{"formula": "Mg₃SSeTe", "sg": "P3m1, #156", "xc": "DFT (PBE)", "hole effective mass m_h* harmonically averaged over directions [m_0]": 0.471, "arithmetic mean of the Voigt and Reuss shear moduli [GPa]": 15.69, "isotropic Young's modulus in the Voigt–Reuss–Hill (VRH) scheme [GPa]": 41.97, "elastic modulus C11 [GPa]": 68.42, "elastic modulus C12 [GPa]": 31.32}
{"formula": "GeBi₃SbS₇", "sg": "P3m1, #156", "case": "(0001)-plane biaxial strain: -1%", "xc": "DFT (LDA)", "strain energy per atom [meV/atom]": 1.601, "average in-plane stress (tensile positive) [GPa]": -1.121}